Simulation summary

| Compound | Space group | Functional | Result |
|---|---|---|---|
| CaRhPt | Imma | r²SCAN | mean Bader basin volume V_Bader of Ca 12.7 Å^3; mean Bader basin volume V_Bader of Rh 19.6 Å^3; mean Bader basin volume V_Bader of Pt 21.9 Å^3 |
| Ag3Sb2F18 | P21/c | r2SCAN+rVV10 | mean Bader basin volume V_Bader of Ag 14.0 Å^3; mean Bader basin volume V_Bader of Sb 8.2 Å^3; mean Bader basin volume V_Bader of F 14.0 Å^3 |
| Co2TiGa | P4/mmm | r²SCAN | mean Bader basin volume V_Bader of Co 13.6 Å^3; mean Bader basin volume V_Bader of Ti 9.2 Å^3; mean Bader basin volume V_Bader of Ga 12.7 Å^3 |
| C5H5BrClN | Pca21 | r2SCAN+rVV10 | mean Bader basin volume V_Bader of C 10.3 Å^3; mean Bader basin volume V_Bader of H 5.1 Å^3; mean Bader basin volume V_Bader of N 12.8 Å^3; mean Bader basin volume V_Bader of Br 33.2 Å^3; mean Bader basin volume V_Bader of Cl 35.9 Å^3 |
| InSAt | P21/c | r2SCAN+rVV10 | mean Bader basin volume V_Bader of In 19.6 Å^3; mean Bader basin volume V_Bader of S 30.7 Å^3; mean Bader basin volume V_Bader of At 51.6 Å^3 |
| VW5Cr4 | P4/mmm | r²SCAN | mean Bader basin volume V_Bader of V 9.9 Å^3; mean Bader basin volume V_Bader of W 17.0 Å^3; mean Bader basin volume V_Bader of Cr 10.8 Å^3 |
| MgRuRhSn | F-43m | r²SCAN | mean Bader basin volume V_Bader of Mg 5.0 Å^3; mean Bader basin volume V_Bader of Ru 20.2 Å^3; mean Bader basin volume V_Bader of Rh 20.1 Å^3; mean Bader basin volume V_Bader of Sn 16.4 Å^3 |
| GaAm3O6 | Cmc21 | r²SCAN | mean Bader basin volume V_Bader of Ga 9.4 Å^3; mean Bader basin volume V_Bader of Am 17.7 Å^3; mean Bader basin volume V_Bader of O 13.9 Å^3 |
| antiperovskite Mn3SnN | Pm-3m | r²SCAN | mean Bader basin volume V_Bader of Mn 11.6 Å^3; mean Bader basin volume V_Bader of Sn 22.9 Å^3; mean Bader basin volume V_Bader of N 10.4 Å^3 |
| Ca2Mg2GeSi | P-6m2 | r²SCAN | mean Bader basin volume V_Bader of Ca 15.0 Å^3; mean Bader basin volume V_Bader of Mg 8.2 Å^3; mean Bader basin volume V_Bader of Ge 46.1 Å^3; mean Bader basin volume V_Bader of Si 46.2 Å^3 |
| C18H24O2 | P-1 | r2SCAN+rVV10 | mean Bader basin volume V_Bader of C 9.2 Å^3; mean Bader basin volume V_Bader of H 6.6 Å^3; mean Bader basin volume V_Bader of O 13.9 Å^3 |
| MgV4O4(PO4)4 | P-1 | r2SCAN+U | mean Bader basin volume V_Bader of Mg 4.7 Å^3; mean Bader basin volume V_Bader of V 6.6 Å^3; mean Bader basin volume V_Bader of P 2.7 Å^3; mean Bader basin volume V_Bader of O 14.3 Å^3 |
| La2Ni3RuSi4 | P-4m2 | r²SCAN | mean Bader basin volume V_Bader of La 19.6 Å^3; mean Bader basin volume V_Bader of Ni 14.7 Å^3; mean Bader basin volume V_Bader of Ru 19.6 Å^3; mean Bader basin volume V_Bader of Si 15.2 Å^3 |
| K7SrGd2B15O30 | R32 | r²SCAN | mean Bader basin volume V_Bader of K 21.0 Å^3; mean Bader basin volume V_Bader of Sr 18.9 Å^3; mean Bader basin volume V_Bader of Gd 15.0 Å^3; mean Bader basin volume V_Bader of B 1.6 Å^3; mean Bader basin volume V_Bader of O 17.5 Å^3 |
| AcPS | Pnma | r2SCAN+rVV10 | mean Bader basin volume V_Bader of Ac 23.6 Å^3; mean Bader basin volume V_Bader of P 24.4 Å^3; mean Bader basin volume V_Bader of S 28.0 Å^3 |
| SrFe4Si6 | I-42m | r²SCAN | mean Bader basin volume V_Bader of Sr 15.2 Å^3; mean Bader basin volume V_Bader of Fe 12.5 Å^3; mean Bader basin volume V_Bader of Si 15.6 Å^3 |
| Ba4Bi3ScO12 | Im-3m | r²SCAN | mean Bader basin volume V_Bader of Ba 23.6 Å^3; mean Bader basin volume V_Bader of Bi 13.2 Å^3; mean Bader basin volume V_Bader of Sc 8.5 Å^3; mean Bader basin volume V_Bader of O 14.4 Å^3 |
| VCrB4 | Immm | r²SCAN | mean Bader basin volume V_Bader of V 8.1 Å^3; mean Bader basin volume V_Bader of Cr 8.4 Å^3; mean Bader basin volume V_Bader of B 7.7 Å^3 |
| C10H22Br2N4O2 | P-1 | r2SCAN+rVV10 | mean Bader basin volume V_Bader of C 7.3 Å^3; mean Bader basin volume V_Bader of H 5.1 Å^3; mean Bader basin volume V_Bader of O 16.9 Å^3; mean Bader basin volume V_Bader of N 11.7 Å^3; mean Bader basin volume V_Bader of Br 42.3 Å^3 |
| ordered ScIn0.5Al0.5 | I4/mmm | r²SCAN | mean Bader basin volume V_Bader of Sc 13.3 Å^3; mean Bader basin volume V_Bader of In 30.7 Å^3; mean Bader basin volume V_Bader of Al 25.9 Å^3 |
| BaCeBr6 | Cc | r2SCAN+rVV10 | mean Bader basin volume V_Bader of Ba 28.5 Å^3; mean Bader basin volume V_Bader of Ce 18.8 Å^3; mean Bader basin volume V_Bader of Br 40.0 Å^3 |
| NiSnGe | Pnma | r²SCAN | mean Bader basin volume V_Bader of Ni 14.0 Å^3; mean Bader basin volume V_Bader of Sn 20.8 Å^3; mean Bader basin volume V_Bader of Ge 18.5 Å^3 |
| Sr8La3Ru3O21 | P1 | r²SCAN | mean Bader basin volume V_Bader of Sr 16.5 Å^3; mean Bader basin volume V_Bader of La 19.0 Å^3; mean Bader basin volume V_Bader of Ru 9.4 Å^3; mean Bader basin volume V_Bader of O 14.4 Å^3 |
| Pb2AsI | R-3m | r2SCAN+rVV10 | mean Bader basin volume V_Bader of Pb 28.0 Å^3; mean Bader basin volume V_Bader of As 30.9 Å^3; mean Bader basin volume V_Bader of I 43.5 Å^3 |
| Ni5AuSe8 | F-43m | r²SCAN | mean Bader basin volume V_Bader of Ni 11.5 Å^3; mean Bader basin volume V_Bader of Au 24.2 Å^3; mean Bader basin volume V_Bader of Se 22.5 Å^3 |
| Cu2PuI8 | C2/m | r2SCAN+U+rVV10 | mean Bader basin volume V_Bader of Cu 16.1 Å^3; mean Bader basin volume V_Bader of Pu 20.8 Å^3; mean Bader basin volume V_Bader of I 46.1 Å^3 |
| TaV4Mn5 | P4/mmm | r²SCAN | mean Bader basin volume V_Bader of Ta 17.3 Å^3; mean Bader basin volume V_Bader of V 11.5 Å^3; mean Bader basin volume V_Bader of Mn 14.6 Å^3 |
| Rb6BrCl5 | C2/m | r2SCAN+rVV10 | mean Bader basin volume V_Bader of Rb 29.0 Å^3; mean Bader basin volume V_Bader of Br 46.9 Å^3; mean Bader basin volume V_Bader of Cl 40.3 Å^3 |
| LaScGa6 | P4/mmm | r²SCAN | mean Bader basin volume V_Bader of La 21.0 Å^3; mean Bader basin volume V_Bader of Sc 11.8 Å^3; mean Bader basin volume V_Bader of Ga 20.6 Å^3 |
| FeTi2O2(PO4)2 | P21/c | r2SCAN+U | mean Bader basin volume V_Bader of Fe 9.5 Å^3; mean Bader basin volume V_Bader of Ti 7.1 Å^3; mean Bader basin volume V_Bader of P 2.7 Å^3; mean Bader basin volume V_Bader of O 14.6 Å^3 |
| ordered Ga0.5Al0.5 | P-1 | r²SCAN | mean Bader basin volume V_Bader of Ga 19.0 Å^3; mean Bader basin volume V_Bader of Al 14.1 Å^3 |
| Mn5Co | P4/mmm | r²SCAN | mean Bader basin volume V_Bader of Mn 13.7 Å^3; mean Bader basin volume V_Bader of Co 13.4 Å^3 |